DFT results

r2SCAN predicts that the 193Ir Mössbauer spectrum of IrPd2In3 (space group Cmmm) has a quadrupole splitting (Ir) of 0.21 mm/s, a field gradient Vzz (Ir) of 1.35 ×10²¹ V/m² and a field gradient's asymmetry (Ir) of 0.24.
r2SCAN+SOC predicts that n-type conduction in monoclinic Sr2SnBiP (space group P21/m, no. 11) (remark: The undoped crystal's own electrons and holes change the coefficient by 10 μV/K or more up to 10¹⁸ per cm³ at 600 K and up to 10¹⁹ at 900 K, and the second set's often at heavier doping and lower temperature too. Those values hang on the gap, and on giving electrons and holes the same relaxation time. r2SCAN usually makes a gap too narrow. HSE06 gives these bands a gap of 0.40 eV) has a highest power factor over relaxation time (600 K) of 23 ×10¹⁰ W/(m K² s).
HSE06+SOC predicts that CaAl2Si2-type BaCd2As2 has a undoped conductivity over relaxation time (a, 600 K) of 0.00073 ×10¹⁸ per Ω m s, a undoped conductivity over relaxation time (a, 900 K) of 0.028 ×10¹⁸ per Ω m s, a undoped conductivity over relaxation time (c, 600 K) of 0.00018 ×10¹⁸ per Ω m s and a undoped conductivity over relaxation time (c, 900 K) of 0.0070 ×10¹⁸ per Ω m s.
r2SCAN+rVV10 predicts that Rb4CaCe3S8 (space group R-3m) has a mean Bader basin volume (Rb) of 28.0 Å³, a mean Bader basin volume (Ca) of 13.8 Å³, a mean Bader basin volume (Ce) of 19.8 Å³ and a mean Bader basin volume (S) of 34.3 Å³.